Simulation summary

1. β-hafnium nitride bromide: rev-vdW-DF2 computed electronic band gap 1.79 eV
2. BaPb$_{2}$HfO$_{6}$ in R3: DFT-HSE06 computed electronic band gap 3.55 eV
3. NaGa(SeO3)2 in Pnma: DFT-HSE06 computed electronic band gap 5.05 eV
4. sodium hydrosulfide in Cmc2$_{1}$: r²SCAN+rVV10 computed electronic band gap 3.80 eV
5. LaBiNb$_{2}$O$_{8}$ in P2: G0W0 with spin-orbit coupling computed electronic band gap 3.85 eV
6. rubidium metasilicate in Cmcm: DFT-HSE06 computed electronic band gap 5.18 eV
7. CsBaScBr$_{6}$ in P2$_{1}$: DD-r²SCANH with spin-orbit coupling computed electronic band gap 5.91 eV
8. Sr$_{4}$Re$_{7}$O$_{28}$Cl in P2: DFT-HSE06 computed electronic band gap 4.04 eV